When CsNaSe (space group No. 129) is calculated with HSE06, the theoretical least direct gap is 3.22 eV.
We ran r2SCAN on YNi2 (space group No. 227) and found that its net moment is 0.00 μB/atom.
When UNbC2 (space group R-3m) (no spin) is calculated with r2SCAN, the energy of formation is -0.52 eV/atom.
When NaLaNb2O7 (space group No. 119) is calculated with r2SCAN, the net moment is 0.00 μB/atom.